Calculated properties

## LiMnAsO4 [Pnma], +1% uniaxial strain along [001], other dimensions held
DFT-PBE results
remark: not the ground state
theoretical E_gap: 0.70 eV